Computed values

tetragonal Sr4ZnAu (space group P4/mmm); DFT (r2SCAN); enthalpy of formation -0.26 eV atom⁻¹
cubic V2Pd (space group Fd-3m); DFT-PBEsol; enthalpy of formation -0.09 eV atom⁻¹
tetragonal Pt2Ni2AgIrAl6 (space group I4mm); DFT-PBEsol; enthalpy of formation -0.69 eV atom⁻¹
monoclinic Mg2Bi2O7 (space group C2/m); DFT (r2SCAN); enthalpy of formation -1.49 eV atom⁻¹
trigonal InAl2PSb2 (space group P3m1); DFT (r2SCAN); enthalpy of formation -0.26 eV atom⁻¹
monoclinic FrK2I2Br (space group Cm); r2SCAN+SOC (remark: doubtful: it includes the strain energy of another functional's geometry); enthalpy of formation -1.88 eV atom⁻¹
orthorhombic B2Al2N3As (space group Pmm2); DFT-PBEsol; enthalpy of formation -0.54 eV atom⁻¹
orthorhombic CsMgAgO2 (space group Cmme); DFT (r2SCAN); enthalpy of formation -1.58 eV atom⁻¹
rhombohedral ZnSiN2 (space group R3m); PET-OMAD-S+D3(BJ) (machine-learned potential); enthalpy of formation -0.69 eV atom⁻¹
rhombohedral VB3 (space group R-3m); r2SCAN+rVV10 (remark: doubtful: it includes the strain energy of another functional's geometry); enthalpy of formation -0.42 eV atom⁻¹
BaMg2Ag2 (space group I4/mmm); DFT (LDA) (remark: doubtful: it includes the strain energy of another functional's geometry); enthalpy of formation -0.21 eV atom⁻¹
tetragonal Hf2Si2SeS (space group P4mm); DFT (r2SCAN); enthalpy of formation -1.17 eV atom⁻¹
tetragonal CsRbCa2P2 (space group P4mm); DFT (r2SCAN); enthalpy of formation -0.97 eV atom⁻¹
orthorhombic Fr2CaTe2 (space group Ibam); DFT (r2SCAN); enthalpy of formation -1.45 eV atom⁻¹
hexagonal Fe3Cu3Sb2As (space group P-6); hybrid DFT (HSE06) (remark: not the ground state); enthalpy of formation 0.06 eV atom⁻¹
rhombohedral ZrMo2N3 (space group R32); SCAN+rVV10 (remark: doubtful: it includes the strain energy of another functional's geometry); enthalpy of formation -0.88 eV atom⁻¹
hexagonal Sr2Cu2SiGe (space group P-6m2); hybrid DFT (HSE06); enthalpy of formation -0.36 eV atom⁻¹
CdSnGeO2Br2 (space group Cm); rVV10; enthalpy of formation -1.23 eV atom⁻¹
rhombohedral In5Ga2As3Sb4 (space group R3m); PET-MAD-S 1.6 (machine-learned potential); enthalpy of formation -0.26 eV atom⁻¹
hexagonal Cu5In (space group P-62m); DFT-PBEsol; enthalpy of formation 0.02 eV atom⁻¹
hexagonal CdCu6In (space group P-6m2); hybrid DFT (HSE06); enthalpy of formation -0.02 eV atom⁻¹
cubic CaF2 (space group Fm-3m), started as Immm; RPA@r2SCAN; enthalpy of formation -4.19 eV atom⁻¹; vs measured: formation enthalpy = -1215 kJ/mol (fluorite, 298 K)
hexagonal Mg2PtSi (space group P6_3/mmc); DFT (r2SCAN); enthalpy of formation -0.66 eV atom⁻¹
tetragonal BaLaCuS4 (space group I4mm); DFT-PBEsol; enthalpy of formation -1.47 eV atom⁻¹
orthorhombic Sr2CuO3 (space group Immm); DFT (r2SCAN); enthalpy of formation -2.31 eV atom⁻¹
tetragonal MgPt2Ga (space group I4/mmm); PET-OMat-S (machine-learned potential); enthalpy of formation -0.74 eV atom⁻¹
orthorhombic Ru5Cu3 (space group Amm2); r2SCAN+SOC; enthalpy of formation 0.28 eV atom⁻¹
SrCr2C2 (space group I4/mmm); SCAN (remark: doubtful: it includes the strain energy of another functional's geometry); enthalpy of formation 0.02 eV atom⁻¹
tetragonal VTiSi (space group I4/mmm); DFT (r2SCAN); enthalpy of formation -0.42 eV atom⁻¹
triclinic Sr3CaN4H2 (space group P1); PET-OMat-S (machine-learned potential); enthalpy of formation -0.59 eV atom⁻¹
orthorhombic ZnCd4SSe4 (space group Imm2); PET-OMat-S (machine-learned potential); enthalpy of formation -0.64 eV atom⁻¹
CsCaI3 (space group Cmcm); LAK (remark: doubtful: it includes the strain energy of another functional's geometry); enthalpy of formation -1.98 eV atom⁻¹